Computed values

crystal, space group, case, theory, remark, result
Pb2ZrTiO6, R3m, "Sn on Pb's site, on the 3a site with 9 O neighbours at a mean 2.77 Å", r2SCAN with HSE06 band edges, such peaks were too low in GaN, emission peak if radiative (electron capture at charge +2) 0.73 eV
HfZrO4, P-1, "Sb on Zr's site, an ordered alloy", r2SCAN with HSE06 band edges, such peaks were too low in GaN; this method missed its lab check on levels, emission peak if radiative (hole capture at charge -1) 1.95 eV
monoclinic indium aluminum nitride (InAl7N8), Cm, "Mo_Al center, ordered alloy, Wyckoff position 4b, coordinated by 4 N at an average distance of 1.90 Å", r2SCAN with HSE06 band edges, such peaks were too low in GaN, emission peak if radiative (electron capture at charge +2) 2.13 eV
B-Nb2O5, -, "Cl_O center, 8f Wyckoff site, 2 Nb neighbours, mean distance 1.94 Å", r2SCAN with HSE06 band edges + a polaron self-interaction correction, such peaks were too low in GaN; this method missed its lab check on levels, emission peak if radiative (hole capture at charge 0) 2.93 eV
α-AlF3, R-3c, Ru_Al center, r2SCAN with HSE06 band edges, such peaks were too low in GaN, emission peak if radiative (electron capture at charge +1) 5.22 eV
cubic ZnTe, -, Ni_Zn center, r2SCAN+rVV10 with HSE06 band edges, such peaks were too low in GaN; this method missed its lab check on levels, emission peak if radiative (electron capture at charge 0) 1.01 eV
2H-WS2, -, Si_W center, r2SCAN+rVV10 with HSE06 band edges, such peaks were too low in GaN, emission peak if radiative (hole capture at charge -2) 0.83 eV
β-Si3N4, -, "O_N center, Wyckoff 2c, CN = 3 (Si), d_avg = 1.73 Å", r2SCAN with HSE06 band edges, such peaks were too low in GaN; this method missed its lab check on levels, emission peak if radiative (hole capture at charge -1) 2.81 eV
cristobalite-like GeSe2, I-42d, C_Ge center, r2SCAN+rVV10 with HSE06 band edges, the carriers may be the host's own; such peaks were too low in GaN, emission peak if radiative (hole capture at charge -2) 1.28 eV
bixbyite In2O3, -, "Al_In center, at the 8a Wyckoff position with 6 O nearest neighbours, average distance 2.18 Å", r2SCAN with HSE06 band edges + a polaron self-interaction correction, a charge may not be stable; such peaks were too low in GaN, emission peak if radiative (electron capture at charge +1) 1.26 eV
cubic magnesium oxide (MgO), Fm-3m, Hf_Mg center, r2SCAN with HSE06 band edges, such peaks were too low in GaN, emission peak if radiative (hole capture at charge +1) 4.38 eV
B-Ta2O5, -, Al_i center, r2SCAN with HSE06 band edges + a polaron self-interaction correction, a lower state may be missing; such peaks were too low in GaN, emission peak if radiative (hole capture at charge +2) 3.22 eV
monoclinic ZrO2, -, "F_O center, Wyckoff position 4e, coordinated by 3 Zr and 1 O at an average distance of 2.21 Å", r2SCAN with HSE06 band edges + a polaron self-interaction correction, such peaks were too low in GaN; this method missed its lab check on levels, emission peak if radiative (hole capture at charge 0) 4.10 eV
sinoite (Si2ON2), -, Fe_i center, r2SCAN with HSE06 band edges, a lower state may be missing; an unsure finite-size correction; such peaks were too low in GaN, emission peak if radiative (electron capture at charge +2) 3.30 eV
hafnon (HfSiO4), -, B_Hf center, r2SCAN with HSE06 band edges + a polaron self-interaction correction, such peaks were too low in GaN; this method missed its lab check on levels, emission peak if radiative (electron capture at charge 0) 4.04 eV
monoclinic gallium aluminum nitride (GaAl7N8), Cm, "W_i center, ordered phase of the alloy", r2SCAN with HSE06 band edges, a lower state may be missing; such peaks were too low in GaN, emission peak if radiative (hole capture at charge +1) 2.04 eV
4H-SiC, P63mc, interstitial Ta, r2SCAN with HSE06 band edges, a lower state may be missing; such peaks were too low in GaN, emission peak if radiative (hole capture at charge +1) 1.42 eV
zinc-blende AlP, -, Cr_i center, r2SCAN with HSE06 band edges, a lower state may be missing; a charge may not be stable; such peaks were too low in GaN, emission peak if radiative (electron capture at charge +2) 1.83 eV
alpha-Ga2O3, R-3c, W_i center, r2SCAN with HSE06 band edges, a lower state may be missing; an unsure finite-size correction; such peaks were too low in GaN, emission peak if radiative (hole capture at charge +4) 1.14 eV
YAG (Y3Al5O12), -, B_O center, r2SCAN with HSE06 band edges, an unsure finite-size correction; such peaks were too low in GaN, emission peak if radiative (hole capture at charge +2) 2.21 eV
monoclinic HfO2, P2_1/c, Pb_Hf center, r2SCAN with HSE06 band edges, such peaks were too low in GaN, emission peak if radiative (hole capture at charge -2) 2.17 eV
ordered Ge₀.₂₅Si₀.₇₅, "P4̄m2, No. 115", "Er substitutional on Ge, an ordered alloy", r2SCAN with HSE06 band edges, such peaks were too low in GaN; this method missed its lab check on levels, emission peak if radiative (electron capture at charge 0) 0.62 eV
hexagonal MoTe2, -, Ru_Mo center, r2SCAN+rVV10 with HSE06 band edges, such peaks were too low in GaN, emission peak if radiative (hole capture at charge 0) 0.48 eV
2H-MoS2, P6_3/mmc, Ti_Mo center, r2SCAN+rVV10 with HSE06 band edges, such peaks were too low in GaN; this method missed its lab check on levels, emission peak if radiative (hole capture at charge -2) 0.87 eV